DFT results

| Formula | Symmetry | System | Functional | Remark | Result |
|---|---|---|---|---|---|
| Ag2CuPO4 | P1 | (1-10) surface | r²SCAN | - | surface energy 0.5 J/m² |
| tetragonal BaSc₂OTe₂ | P4/mmm | - | r²SCAN | - | crystal density 5.45 g/cm³; E_hull (compound itself excluded from the hull) 141 meV atom⁻¹; cohesive energy (E_coh) 5.00 eV/atom; DOS at the Fermi level 0.48 per eV per atom |
| orthorhombic Ag₂MoO₄ | Fddd | - | r²SCAN | - | net spin moment 0.0 μB per atom |
| (0 1 0) orthorhombic ZrGaGe₂ surface | Cmcm | - | r²SCAN | - | electron work function 4.8 eV |
| rhombohedral Zr₃Ga₂N₂ | R-3m | - | r²SCAN | - | net spin moment 0.0 μB per atom |
| Ba23ZnSb8(BO3)8 | P3m1 | (10-13) surface | r²SCAN | may be polar | surface energy 0.6 J/m² |
| orthorhombic MgBe₂Se₃ | Imm2 | - | HSE06 with spin-orbit coupling where it matters, averaged at 300 K, over all directions | - | direction-averaged hole mass from HSE06 0.62 m_e |
| orthorhombic Li₂Sr₃B₂₆ | Cmmm | - | r2SCANh | - | net spin moment 0.0 μB per atom |
| (3 1 -1) monoclinic Sc₂Rh₃Ga₉ surface | C2/c | - | r²SCAN | - | electron work function 3.9 eV |
| tetragonal AgAu₂TaTe₄ | P-42c | - | r2SCAN+rVV10 | - | bulk modulus B0 29 GPa |
| hexagonal Ca₅V₃O₁₃ | P6₃/m | - | r2SCANh | - | calculated minimum direct band gap 3.15 eV; crystal density 3.22 g/cm³; E_hull (compound itself excluded from the hull) 2 meV atom⁻¹ |
| cubic Th₃Pd₂₀Ge₆ | Fm-3m | - | r²SCAN | - | calculated band gap 0.0 eV |
| (0 0 1) orthorhombic Sc₂Se₃ surface | Fddd | - | HSE06, as a correction to r2SCAN+rVV10 | - | HSE06 ionization potential of the most stable surface 5.43 eV; EA (HSE06) 4.05 eV |
| triclinic Ni₉O₁₄ | P-1 | - | r2SCAN+U | - | magnetic energy difference ΔE = E_other − EFM (lowest-energy other order) -43 meV per magnetic atom |
| Be2GeSiN4 | Pmn21 | - | r²SCAN | - | heat of formation -1.1 eV/atom |
| LiAlC | P4/nmm | - | r²SCAN | - | net spin moment 0.0 μB per atom |
| orthorhombic Zr₃InN | Cmcm | - | r²SCAN | - | cell volume per atom 19 A^3/atom |
| orthorhombic AlTeAt | Pnma | - | r²SCAN | - | cell volume per atom 39 A^3/atom |
| Sr23LaBiTe7O48 | P-1 | - | r2SCANh | - | crystal density 5.60 g/cm³; E_hull (compound itself excluded from the hull) 10 meV atom⁻¹ |
| tetragonal Sc₅InN₅ | P4/mmm | - | r²SCAN | - | cell volume per atom 13 A^3/atom |
| monoclinic MgRu₃₀Zn₄Si | C2/m | - | r²SCAN | - | cell volume per atom 14 A^3/atom |
| BeHgSi2As4 | I-4 | - | r2SCAN+rVV10 | - | modulus of elasticity in shear 47 GPa; modulus of elasticity 117 GPa |
| cubic Mg₆B₁₄O₂₆(SO₄) | F23 | - | r²SCAN | - | cell volume per atom 9 A^3/atom |
| rhombohedral Bi₂GeS₄ | R-3m | - | HSE06 | - | calculated minimum direct band gap 1.22 eV |
| (1 0 1) tetragonal La₃BeN₃ surface | P4/mmm | - | r²SCAN | - | surface energy 1.1 J/m² |
| monoclinic InGaI₃ | P2₁/c | - | r2SCAN+rVV10 | - | net spin moment 0.0 μB per atom |
| hexagonal MnV₂Se₃ | P6₃/mmc | - | r²SCAN | - | heat of formation -1.0 eV/atom |
| orthorhombic Mg₄InPTe₄ | Imm2 | - | derived from a search for surface states (r2SCAN) | - | surface-to-bulk band gap ratio (semilocal DFT) 100 % |
| rhombohedral TlCeSe₂ | R-3m | - | r²SCAN | - | cell volume per atom 32 A^3/atom |
| (1 0 0) rock-salt TmP surface | - | - | r²SCAN | - | electron work function 4.2 eV |
| tetragonal Cs₂RbLuH₆ | I4/m | - | PBEsol, at the ground state's structure | - | estimated depth of the Ce³⁺ 5d level below the conduction band edge 0.76 eV |
| monoclinic In₁₅SnSi₇O₃₆(PO₄) | Pm | - | r2SCANh | - | net spin moment 0.0 μB per atom |